First-principles data

PtTi7Si8 (Pm), Al_Si (site 1 of 8), 1 in 16; PBE; substitution energy 0.29 eV
Ga2InAsSb2 (P3m1), Se_Sb (next to 1 Ga and 3 In), 1 in 8; PET-OMat-S (machine-learned potential); substitution energy -0.91 eV
Ru3YB2 (P6/mmm), Ti_Y, 1 in 6; PBEsol; substitution energy 0.78 eV
Sn2AuPd2 (P3m1), In_Sn (6-fold site), 1 in 12; PBE (remark: doubtful: it includes the strain energy of another functional's geometry); substitution energy -0.10 eV
PbSi2C3 (Imm2), Ga_Si, 1 in 10; PBE; substitution energy 1.97 eV
Hf2TiC3 (P-3m1), Nb substituting for Ti, 1 in 4; LDA (remark: doubtful: it includes the strain energy of another functional's geometry); substitution energy 0.06 eV
Ti2SrBaO6 (R3m), P_O (5-fold site), 1 in 18; SevenNet-0 (machine-learned potential); substitution energy 6.39 eV
Si2GeSn (R3m), Mg substituting for Sn, 1 in 7; LDA (remark: doubtful: it includes the strain energy of another functional's geometry); substitution energy 1.29 eV
Sn2CGe (Cm), B substituting for Sn (next to 1 C), 1 in 18; PBE; substitution energy 0.16 eV
ZnCd4MgS6 (P3m1), Hg_Cd (site 3 of 4), 1 in 16; MACE-MPA-0 (machine-learned potential); substitution energy 1.05 eV
4H-SiC (P63mc), N_C (site 2 of 2), 1 in 16; LDA (remark: doubtful: it includes the strain energy of another functional's geometry); substitution energy -0.70 eV
ordered AlP0.5As0.5 (R3m), Ge_As, 1 in 7; LDA; substitution energy 2.03 eV